When Cd2Mg8S8SeTe [Pm, no. 6] is calculated with PBE+D3(BJ) (remark: doubtful: it includes the strain energy of another functional's geometry), the formation enthalpy is -1.22 eV/atom.

We ran PBE+D3(BJ) on As2Sb2Se3Te3 [Cm, no. 8] and found that its formation enthalpy is -0.09 eV/atom.

When LiInO2 [I41/amd] is calculated with rVV10 (remark: doubtful: it includes the strain energy of another functional's geometry), the formation enthalpy is -1.87 eV/atom.

We ran WC on HfO4W [Cmmm, no. 65] (remark: doubtful: it includes the strain energy of another functional's geometry) and found that its formation enthalpy is -2.62 eV/atom.

When HfMgO3 [R3c, no. 161] is calculated with PBE, the formation enthalpy is -3.29 eV/atom.

We ran LDA on a sheet of VOBr [Pmmn] (1 layer) (remark: doubtful: it includes the strain energy of another functional's geometry) and found that its formation enthalpy is -1.89 eV/atom.

We ran r2SCAN on HfSi8Ta2Ti [Cm, no. 8] and found that its formation enthalpy is -0.39 eV/atom.

When S2SnSr [P21/c, no. 14] is calculated with PET-OMat-S (machine-learned potential), the formation enthalpy is -1.31 eV/atom.

When SiH [P-3m1] is calculated with rev-vdW-DF2, the formation enthalpy is 0.06 eV/atom.

We ran SevenNet-l3i5 (machine-learned potential) on InGa2AlSb4 [Cm] and found that its formation enthalpy is -0.14 eV/atom.

We ran LDA on BiBr3 [C2/m] and found that its formation enthalpy is -1.11 eV/atom. As measured, BiBr3 (P21/c) has a formation enthalpy of -276 kJ/mol (298 K).

We ran r2SCAN on BrCrS [Pmmn, no. 59] (remark: doubtful: it includes the strain energy of another functional's geometry) and found that its formation enthalpy is -1.12 eV/atom.

When Co2Rh [P-6m2, no. 187] is calculated with vdW-DF-C09 (remark: doubtful: it includes the strain energy of another functional's geometry), the formation enthalpy is 0.09 eV/atom.

When ordered Hf0.2Ti0.8N [R-3m, no. 166] is calculated with PBEsol, the formation enthalpy is -1.89 eV/atom.

When CsK3O4Tl4 [P1, no. 1] is calculated with PBEsol+D3(BJ) (remark: doubtful: it includes the strain energy of another functional's geometry), the formation enthalpy is -1.04 eV/atom.

When a sheet of SnGeTe3Se is calculated with LDA (remark: doubtful: it includes the strain energy of another functional's geometry), the formation enthalpy is 0.05 eV/atom.